HSE06 + SOC predicts that tetragonal HfLa₂N₂S₂ (I4/mmm, #139) has a undoped Seebeck coefficient (900 K) of -87 μV/K. r2SCAN + SOC predicts that Ba2Zn2Bi2O (P63/mmc) (remark: The undoped crystal's own electrons and holes change the coefficient by 10 μV/K or more up to 10¹⁸ per cm³ at 300 K, up to 10¹⁹ at 600 K and up to 10²⁰ at 900 K, and the second set's often at heavier doping and lower temperature too. Those values, of which some even have their sign reversed, hang on the gap, and on giving electrons and holes the same relaxation time. r2SCAN can close a real gap. HSE06 gives these bands a gap of 0.02 eV) has a undoped Seebeck coefficient (a, 300 K) of -14 μV/K, a undoped Seebeck coefficient (a, 600 K) of -55 μV/K and a undoped Seebeck coefficient (a, 900 K) of -86 μV/K. r2SCAN + SOC gives tetragonal Cu₂MgSe₄Si (I4̄2m, #121) a undoped Seebeck coefficient (900 K) of -478 μV/K. HSE06 + SOC gives tetragonal Ag₂BInSe₄ (I4̄, #82) a undoped Seebeck coefficient (a, 900 K) of -564 μV/K and a undoped Seebeck coefficient (c, 900 K) of -711 μV/K.